Calculated properties

| Crystal | Space group | System | Theory | Remark | Result |
|---|---|---|---|---|---|
| La5ScSb6 | C2/m | - | PBEsol | - | N(E) within ~0.4 eV of EF 0.225 states/eV per atom |
| Ti2Nb2NiAl7 | Imm2 | - | vdW-DF | - | N(E) within ~0.4 eV of EF 0.583 states/eV per atom |
| La2CoIr3B4C2 | C222 | - | PBEsol | - | N(E) within ~0.4 eV of EF 0.545 states/eV per atom |
| HfZrTiN3 | Cm | - | r²SCAN | - | N(E) within ~0.4 eV of EF 0.344 states/eV per atom; configurational energy (P2/m ordering taken as zero) -6.210 meV atom⁻¹ |
| Rh6CoNiAl8 | I4/mmm | under biaxial strain of +1.5% in the (001) plane | PBEsol | - | N(E) within ~0.4 eV of EF 0.382 states/eV per atom; total energy per atom referenced to zero strain 6.119 meV atom⁻¹; direction-averaged in-plane stress σip (positive for tension) 5.137 GPa |
| copper germanium sulphide | Cm | - | r²SCAN | - | N(E) within ~0.4 eV of EF 0.336 states/eV per atom |
| Ba2Nb5O9 | P4/mmm | under biaxial strain of +1.5% in the (100) plane | r²SCAN | - | N(E) within ~0.4 eV of EF 0.180 states/eV per atom; total energy per atom referenced to zero strain 7.443 meV atom⁻¹; direction-averaged in-plane stress σip (positive for tension) 5.742 GPa |
| Ti3Ru2Cu | I4/mmm | ordered I4/mmm structure with 56% unlike-atom pairs | PBEsol | - | N(E) within ~0.4 eV of EF 0.700 states/eV per atom; configurational energy (P4/mmm ordering taken as zero) 15.48 meV atom⁻¹ |
| Mg4Sn2STe5 | P3m1 | - | optB88-vdW | - | N(E) within ~0.4 eV of EF 0.056 states/eV per atom |
| Fe6Cu3PdNi2 | P4/mmm | under biaxial strain of -2.25% in the (001) plane | PBEsol | - | N(E) within ~0.4 eV of EF 0.833 states/eV per atom; spin polarization around the Fermi energy -42.89 %; maximum local spin moment 2.628 μ_B; total energy per atom referenced to zero strain 9.802 meV atom⁻¹; direction-averaged in-plane stress σip (positive for tension) -5.803 GPa |
| Cd5Ir6Al | Immm | - | vdW-DF-cx | - | N(E) within ~0.4 eV of EF 0.863 states/eV per atom |
| Pt5Se6Te4 | P-3m1 | - | HSE06 | - | N(E) within ~0.4 eV of EF 0.271 states/eV per atom |
| CuV3O8 | C2/m | +1% biaxial strain in the (010) plane, other dimensions held | r2SCAN+D3(BJ) | - | N(E) within ~0.4 eV of EF 0.234 states/eV per atom; spin polarization around the Fermi energy 16.42 %; maximum local spin moment 0.780 μ_B |
| FePd2Zn | I4/mmm | +−+− spin arrangement | rVV10 | - | N(E) within ~0.4 eV of EF 1.012 states/eV per atom; maximum local spin moment 2.991 μ_B; energy referenced to the calculation started from parallel spins 148.3 meV per Fe atom |
| Cd2Sn5S7 | R3m | with the lattice vectors of Cd2Zn5S7 | r²SCAN | - | N(E) within ~0.4 eV of EF 0.307 states/eV per atom |
| Ag2Sn3Pb | Pn-3m | with the lattice vectors of Cu2Sn3Pb | PBEsol | doubtful | N(E) within ~0.4 eV of EF 0.520 states/eV per atom |